With r2SCAN meta-GGA, we obtain for MnSiY [No. 129] an energy of the FM state above the lowest magnetic order (collinear or noncollinear) of 164 meV per magnetic atom.
With r2SCAN+rVV10, we obtain for dimanganese trioxide [No. 45] an energy of the FM state above the lowest magnetic order (collinear or noncollinear) of 79 meV per magnetic atom.
With r2SCAN meta-GGA, we obtain for Fe₂IrO₈Tc [No. 3] an energy of the FM state above the lowest magnetic order (collinear or noncollinear) of 133 meV per magnetic atom.
With r2SCAN+U, we obtain for iron sesquioxide [No. 12] an energy of the FM state above the lowest magnetic order (collinear or noncollinear) of 255 meV per magnetic atom.
Calculations on MgMnVTe3 [P-6c2] with r2SCAN+rVV10 yield an energy of the FM state above the lowest magnetic order (collinear or noncollinear) of 99 meV per magnetic atom.
Calculations on Cr₉PdRb₂S₁₆ [No. 2] with r2SCAN meta-GGA yield an energy of the FM state above the lowest magnetic order (collinear or noncollinear) of 20 meV per magnetic atom.
Calculations on Ir2MnAl [Pm-3m] with r2SCAN meta-GGA yield an energy of the FM state above the lowest magnetic order (collinear or noncollinear) of 59 meV per magnetic atom.